According to ωB97M(2)//PBE0-D3(BJ), the gas-phase reaction Ge(OiPr)2 → Ge(OiPr) + OiPr (remark: not checked against measurements) has a bond dissociation enthalpy, ΔH_298 of 400.5 kJ mol⁻¹.
At the CCSD(T)//PBE0-D3(BJ) level, the gas-phase reaction InH3(NHMe2) → InH3 + HNMe2 shows a bond dissociation enthalpy, ΔH_298 of 92.0 kJ mol⁻¹.